Computed values

the gas-phase reaction SiH3(StBu) → SiH2 + tBuSH
functional: PBE0-D3(BJ)
remark: not checked against measurements
molar enthalpy of reaction, Δ_rH_m, at 298 K: 289.7 kJ/mol
reaction entropy at 298 K and 1 bar: 156 J/(mol K)

RhF₆ + AlH(CH₃)₂ → RhHF₅ + Al(CH₃)₂F (gas-phase ligand exchange)
functional: ωB97M-V//ωB97X-D3(BJ)
remark: not checked against measurements; a species has a lower, rearranged form
H(products) − H(reactants) at 298 K: -269.1 kJ/mol
Gibbs free energy change for the reaction at 100 °C and 1 bar: -285.6 kJ/mol
Gibbs free energy change for the reaction at 200 °C and 1 bar: -289.6 kJ/mol
Gibbs free energy change for the reaction at 300 °C and 1 bar: -293.5 kJ/mol
Gibbs free energy change for the reaction at 400 °C and 1 bar: -297.4 kJ/mol